DFT results

Q: What does PBE0-D3(BJ)/SMD//B3LYP-D4 give for the aqueous cleavage of the In-N bond of InF2(H2O)-NHIn(OH)2(H2O) (a cluster model of InN) by H3PO4 (3 further explicit waters, etchant at 1 mol/L, a path on which the metal first binds the new group) (remark: this method missed its lab check; the change with temperature is unreliable; the metal has fewer neighbors than in many solids, so may react far more easily than its film; the metal may hold too few waters; ωB97M-V's barriers on metals are below measured ones; forms with a further bridge, which can be much lower, were left out)?
A: The log10(k_Eyring/s⁻¹) per bond at 80 °C with 1 mol/L etchant is 1.6 and the log10(k_Eyring/s⁻¹) per bond at 160 °C with 1 mol/L etchant is 3.4.

Task: estimate the HSE06 on r2SCAN geometries result for a Ga atom (bonded to 4 O; 3.63 Å from the defect) at an O vacancy holding one H (charge +1; as H on metal; the missing O was bonded to 3 Ga; nearest metals Ga at 1.5 Å, Ga at 1.9 Å, Ga at 3.4 Å, Ga at 3.6 Å and Ga at 3.6 Å) in a-In-Ga-O (cation ratio In:Ga = 1:5) (remark: such values missed their lab check; a learned potential made the glass; includes a lasting rearrangement of the glass).
Answer: gallium-71 quadrupolar coupling C_Q 31.0 MHz

Task: estimate the PBEsol on HSE06 geometries result for a pair made of a F interstitial and B substituting for C in 4H-carborundum [P6_3mc, #186] (4H polytype, charge -1, spin 1/2, on the quasi-cubic site of C, about Cs symmetry, nucleus: Si with 3 C at 1.87 to 1.90 Å and 1 B at 1.91 Å, 1.91 Å from the atom with the most spin) (remark: this charge is never the stable one; the isotropic part lacks core polarization).
Answer: isotropic hyperfine interaction with the ²⁹Si nucleus -15.7 MHz and A_dip(²⁹Si) (A∥ = A_iso + 2A_dip) -6.53 MHz

Task: estimate the r2SCAN result for a Zn atom (bonded to 4 O; 3.90 Å from the defect) at an O vacancy with one H 3.3 Å away (charge -1; as H on metal; the missing O was bonded to 2 In and 2 Zn; the metals nearest to the vacant site are In at 1.6 Å, Zn at 1.8 Å, Zn at 2.0 Å, Zn at 2.3 Å and Zn at 3.6 Å) in amorphous multicomponent oxide with In, Ga and Zn cations in a mole ratio of 5:1:6 (remark: such values missed their lab check; a learned potential made the glass; it may ionize in a larger cell; metals trap two of the electrons, and in HSE06 such forms are almost never as stable as charge +1).
Answer: ⁶⁷Zn quadrupole coupling constant (C_Q) -17.2 MHz and ηQ 0.24

Q: What does HSE06 on r2SCAN geometries give for Zn2SnO4 (P4122):Mo_Zn 12.5%, 3.1×10²¹ cm⁻³ (uncharged dopants in a regular array, each next to 6 oxygen atoms, r2SCAN lattice as before doping, SOC ignored) (remark: not checked against measurements; one dopant per cell can't show mixed charge states)?
A: The free electrons per dopant is 1.

Task: estimate the ωB97M-V/SMD//B3LYP-D4 result for the aqueous cleavage of the Y-O bond of Y(OH)2(H2O)-OSi(OH)3 (a cluster model of a silicate of Y) by HF2⁻ (3 further explicit waters, etchant at 1 mol/L, a path on which the metal first binds the new group) (remark: this method missed its lab check; the metal has fewer neighbors than in many solids, so may react far more easily than its film; the metal may hold too few waters; ωB97M-V's barriers on metals are below measured ones; forms with a further bridge, which can be much lower, were left out).
Answer: largest free energy barrier at 25 °C measured from the reactants or any preceding minimum 33.4 kJ/mol and log10(k_Eyring/s⁻¹) per bond at 25 °C with 1 mol/L etchant 6.9

Task: estimate the optB86b-vdW on r2SCAN geometries result for Ti hopping between interstitial positions in Ta4N5 [I4/m, #87] (remark: not checked against measurements).
Answer: diffusion barrier along [001] 5.23 eV, Em (3D), upper bound 5.45 eV and solution energy at the highest saddle point, relative to bulk Ti 3.86 eV

Task: estimate the ωB97M-V//r2SCAN+rVV10 result for the reaction O-H* + Ni(iPr-amd)2 → O-Ni(iPr-amd)* + HiPr-amd (first ligand exchange; iPr-amd = N,N'-diisopropylacetamidinato) on alpha-cristobalite SiO2 (101) surface, single silanol coverage 4.9 /nm² (1.63 nm² supercell) (remark: r2SCAN+rVV10 missed its lab check on barriers; a spin crossing wasn't calculated; the path was followed in a higher electronic state; the saddle covers only part of the step).
Answer: activation barrier relative to the adsorbed state 0.50 eV, transition state energy with respect to the isolated reactants -0.92 eV, reverse barrier height with respect to the products in their adsorbed state 0.98 eV and overall barrier height, largest energy difference between any state and a later, higher one, counting desorption 1.50 eV

Q: What does r2SCAN give for an O-site vacancy in bixbyite scandium sesquioxide (spin magnetic moments of 0 and 1 μB in charge states 0 and -1, respectively) (remark: one charge would lose its carrier to a band; such energies were too low in their lab check)?
A: The vertical photoionization energy for electron emission from charge state -1 is 0.58 eV and the Eem^vert (h⁺ capture, initial q = -1) is 3.86 eV.

Q: What does HISS give for a N interstitial in HfZrO4 (hafnium zirconate) [Pc, #7] (spin magnetic moments of 0 and 1 μB in charge states +3 and +2, respectively, metastable in charge state +2)?
A: The generalised configuration coordinate offset ΔQ between the +3 and +2 charge states is 6.73 amu^½ Å and the largest atomic displacement between the +3 and +2 charge states is 1.03 angstrom.

Q: What does harmonic transition-state theory on r2SCAN+rVV10//rev-vdW-DF2 give for the reaction cyclo[CCH2CH2CHCCH2CHCH]* → cyclo[CCH2CHCHCCH2CHCH]* + H* on Rh(100) (remark: the same calculation in rev-vdW-DF2 missed its lab check on barriers)?
A: The log10 kf(200 °C) in s⁻¹ is 10.3, the log10 kf(300 °C) in s⁻¹ is 10.7, the log10 kf(400 °C) in s⁻¹ is 11.0 and the common logarithm of the rate constant of the back reaction in s⁻¹ per site, at 300 °C and unit coverages is 7.1.

Task: estimate the RPBE//rev-vdW-DF2 result for H transfer from adsorbed CH2CH to the Si/Ti-terminated C54-TiSi2(131) surface (unit cell with a < b < c) to give C2H2* and H*.
Answer: activation energy from the adsorbed reactant 0.80 eV

Task: estimate the r2SCAN result for In on P's site at the In core of the 90° Shockley partial in InP [F-43m] (Burgers vector 1/6⟨112⟩, line along ⟨110⟩, glide plane (111), core structure: glide set, with the double-period reconstruction, one defect per 16.7 Å of line) (remark: this method missed its lab check in Si).
Answer: dislocation binding energy for a Fermi level 0.54 eV above the valence band maximum, positive if attractive 1.93 eV and dislocation binding energy for a Fermi level 1.03 eV above the valence band maximum, positive if attractive 1.59 eV

Q: What does PBE0-D3(BJ)/SMD//B3LYP-D4 with no outer waters give for the aqueous conversion of [MoO2(C6H4O2)(C6H5O2)(H2O)]⁻ (distorted octahedral, singlet, ligand bound by 3 phenolic O, protonated at phenolic O) to [MoO2(C6H4O2)(C6H5O2)]⁻ (trigonal bipyramidal, singlet, ligand bound by 3 phenolic O, protonated at phenolic O) (balanced by liquid water; ligand, in any protonation state: catecholate) (remark: not checked against measurements)?
A: The standard Gibbs free energy change at 25 °C is -7.3 kJ/mol.

Q: What does HISS give for a P-substituted Si dangling-bond center (two C and one N back-bond neighbors) near the interface of nitrided SiO2 with the (11-20) face of 4H-SiC (0.7 Å into the 4H-SiC from interface 1) (remark: one site in one model; the same calculation in HSE06 missed its lab check)?
A: The +1/0 CTL referenced to the 4H-SiC VBM is 0.89 eV.

Q: What does HSE06 on r2SCAN geometries give for a Zn atom (bonded to 4 O; 3.68 Å from the defect) at an O vacancy holding one H (charge -1; as H on metal; the missing O was bonded to 3 Ga; nearest metals Ga at 1.5 Å, Ga at 1.9 Å, Ga at 2.0 Å, Zn at 2.5 Å and Zn at 3.4 Å) in a-Ga-Zn-O (cation ratio Ga:Zn = 1:2) (remark: such values missed their lab check; a learned potential made the glass; it may ionize in a larger cell; metals trap two of the electrons, and in HSE06 such forms are almost never as stable as charge +1)?
A: The ⁶⁷Zn quadrupole coupling constant (C_Q) is -31.1 MHz.